Simulation summary

Within DFT-LDA, TiMg2SiN4 (#26) (remark: doubtful: it includes the strain energy of another functional's geometry) is found to have an energy difference ΔE with respect to the Pmn21 ordered configuration of -14.86 meV atom⁻¹.